According to r²SCAN, CsInBr₃ in Imm2 (-4.5% biaxial strain in the (001) plane) has a longest Cs bond length in the first coordination shell of 3.849 Å and a lattice strain Δd/d0 of the (001) planes of 2.461 %.

According to HSE06, Cs₃CuF₆ in P-1 (at 4 GPa) has a longest Cs bond length in the first coordination shell of 3.282 Å and a relative change in volume ΔV/V0 of -9.312 %.